DFT-r2SCAN predicts that ordered CdS0.2Se0.2Te0.6 (space group R3m, no. 160) has a computed smallest direct gap of 0.587 eV. rVV10 gives NbPt2 (space group Immm, no. 71) (+1.6% biaxial strain in the (001) plane) a density of states within about 0.2 eV of the Fermi level of 0.654 states/eV per atom, a mean Fermi velocity of 5.386 10⁵ m/s, an energy relative to the unstrained cell of 10.63 meV/atom and a mean in-plane stress, positive in tension of 6.323 GPa.